ordered Na0.5Li0.5BeSb (P-3m1, trigonal) was studied in optB86b-vdW, where its volume equals 19.9 Å³ per atom.

Within HSE, Ba2TiSnO6 (Fm-3m, cubic) is found to have a volume of 13.3 Å³ per atom.

BaPb3Sb2O (I4mm, tetragonal) was studied in r²SCAN, where its volume equals 30.3 Å³ per atom.

Within DFT-LDA, Mg2InN (P63/mmc, hexagonal) is found to have a volume of 16.6 Å³ per atom.

ordered InAs0.6Sb0.4 (Imm2, orthorhombic) was studied in BEEF-vdW, where its volume equals 33.0 Å³ per atom.

ordered MgBr0.5I1.5 (Pm, monoclinic) was studied in DFT-LDA, where its volume equals 30.6 Å³ per atom.

Ag2SrCdCl6 (R3) was studied in GGA-PBEsol, where its volume equals 25.0 Å³ per atom.

Within r²SCAN, Mg2Pb5Se2Te5 (R3m, rhombohedral) is found to have a volume of 39.8 Å³ per atom.